Calculated properties

ZnAl2ZrN4 (Pm)
functional: DFT (r2SCAN)
mass per unit volume: 4.611 g/cm3
mean nearest-neighbour distance: 1.922 Å
lattice parameter a: 5.313 Å
unit-cell parameter b: 3.280 Å
lattice constant c: 5.510 Å
conventional-cell β: 90.47 degrees